Computed values

According to LAK on r2SCAN geometries, crystalline Si₃Ge (P-4m2) with 7.5×10²⁰ cm⁻³ of As impurities at 2.08% Si-site occupancy (ordered alloy, periodic array of neutral dopants, site beside 2 Si and 2 Ge, at the undoped r2SCAN lattice, site symmetry mm2, no spin-orbit coupling) (remark: the same calculation in HSE06 missed its lab check; another form is close in energy, and other methods may prefer it; the sampled k-points may miss some valleys) has an εF − εv of 1.268 eV, an optical m* for n-type carriers of 0.466 m_0 and a Drude plasma frequency of 1.49 eV.

According to RPBE//PBE0-D3(BJ), the gas-phase reaction CF3C(O)CCOH → CF3C(O)CCO + H (remark: not checked against measurements) has a 298 K enthalpy of reaction of 242.9 kJ/mol.

According to r2SCAN+rVV10, iron adatom on a free-standing trigonal-prismatic (2H) WSe₂ monolayer (remark: such values missed their lab check) has a charge-state transition level (+1/0) referenced to the VBM of 0.77 eV, a charge-state transition level (+1/0) under the CBM of 0.94 eV, a defect level ε(+1/0) with respect to the vacuum level of -4.58 eV, a charge-state transition level (0/−1) referenced to the VBM of 1.98 eV, a charge-state transition level (0/−1) under the CBM of -0.28 eV and a defect level ε(0/-1) with respect to the vacuum level of -3.36 eV.

According to ωB97M-V/SMD//B3LYP-D4, the second transition state in the aqueous cleavage of the Si-O bond of SiF3-OSiH3 (a cluster model of SiO2) by HF with HCl (3 further explicit waters, etchant at 1 mol/L, its parts already together, associative path; at this point: H transfer) has a Wiberg bond order (WBO) of the silicon–oxygen bond to the leaving group of 0.59, an IAO partial charge of the central Si of 2.06 e and a net atomic charge of the leaving O from IAO population analysis of -0.90 e.